When ZnSe (F-43m) is measured, the electron mass is 0.16 m_e (298 K, density-of-states). Within PBE, ZnSe (zinc selenide) is found to have an average electron effective mass of 0.09 m_0. Li2ZrN2 (lithium zirconium nitride) (space group P-3m1, trigonal) (+1.6% biaxial strain in the (0001) plane, other dimensions held) was studied in PBEsol, where its average electron effective mass equals 0.79 m_0. AlGa2NP2 (space group Imm2, orthorhombic) was studied in PBEsol, where its average electron effective mass equals 0.11 m_0. BrKO3 (space group R3m, rhombohedral) (+3.6% biaxial strain in the (0001) plane) was studied in LDA, where its average electron effective mass equals 0.60 m_0. Within TASK, N2Sr2Zn (space group I4/mmm, tetragonal) (+1.5% biaxial strain in the (001) plane) is found to have an average electron effective mass of 0.59 m_0. Within PBEsol, Ca4Se3S (space group Pm-3m) is found to have an average electron effective mass of 0.38 m_0. Within PBEsol, ordered Sc0.5In0.5N (space group P4/nmm, tetragonal) is found to have an average electron effective mass of 0.29 m_0. MgGa2GeN4 (space group I-4) was studied in PBEsol, where its average electron effective mass equals 0.19 m_0.